Calculated properties

Within r2SCAN meta-GGA, Vac<sub>Sn</sub><sup>0</sup> in Sn<sub>2</sub>Ni<sub>8</sub>Sb [Immm] (vs. pure elements, 33 atoms/cell) is found to have a ΔE<sub>f</sub> of 3.20 eV.
Within B3PW91, LaBaAsSe [R3m] is found to have a calculated E<sub>g</sub> of 1.74 eV.